amorphous InGaZnO4 of low density (5.24 g/cm³), Ga atom (bonded to 4 O at 1.81 to 1.89 Å) (the highest in coupling of 3 such), defect-free, quenched sample 1 by r2SCAN meta-GGA (remark: such values missed their lab check; a learned potential made the glass; the sign means little, as η is near 1) → ⁷¹Ga quadrupole coupling C_Q (eQV_zz/h) 19.5 MHz, quadrupole asymmetry parameter η 0.98
amorphous 3:2:1 indium-gallium-zinc oxide, Ga atom (bonded to 4 O at 1.81 to 1.89 Å), defect-free, quenched sample 1 by r2SCAN with semicore states (remark: such values missed their lab check; a learned potential made the glass) → ⁷¹Ga quadrupole coupling C_Q (eQV_zz/h) -15.4 MHz
am-Ga$_2$O$_3$, Ga atom (with a share of the trapped electrons; neighbours O at 1.95, 1.97, 1.98 and 2.21 Å; nearest metal Ga at 2.51 Å; 3.36 Å from the defect) at interstitial H (charge -1; as a hydroxyl; nearest metals Ga at 2.4 Å, Ga at 2.6 Å, Ga at 2.7 Å, Ga at 2.8 Å and Ga at 2.9 Å) by LAK on r2SCAN geometries (remark: such values missed their lab check; a learned potential made the glass; metals trap two of the electrons, and in HSE06 such forms are almost never as stable as charge +1; includes a lasting rearrangement of the glass) → ⁷¹Ga quadrupole coupling C_Q (eQV_zz/h) -19.3 MHz, quadrupole asymmetry parameter η 0.35
amorphous In-Ga oxide (In:Ga = 1:5), Ga atom (bonded to 4 O; 3.39 Å from the defect) at interstitial H (charge -1; as H on metal; nearest metals Ga at 1.5 Å, Ga at 2.8 Å, Ga at 3.1 Å, Ga at 3.3 Å and In at 3.4 Å) by r2SCAN meta-GGA (remark: such values missed their lab check; a learned potential made the glass; usually not the lowest form at this charge) → ⁷¹Ga quadrupole coupling C_Q (eQV_zz/h) 4.5 MHz, quadrupole asymmetry parameter η 0.88
amorphous In-Ga-Zn oxide (In:Ga:Zn = 1:3:2), Ga atom (neighbours O at 1.83, 1.85, 1.97 and 2.23 Å; H at 1.56 Å; nearest metal Zn at 3.02 Å; 1.56 Å from the defect) at an O vacancy holding two H (charge 0; as two H on metals; the missing O was bonded to 2 Ga and 1 Zn; nearest metals Ga at 1.9 Å, Ga at 2.0 Å, Zn at 2.2 Å, Ga at 3.1 Å and Ga at 3.2 Å) by HSE06 on r2SCAN geometries (remark: such values missed their lab check; a learned potential made the glass) → ⁷¹Ga quadrupole coupling C_Q (eQV_zz/h) 26.9 MHz, quadrupole asymmetry parameter η 0.78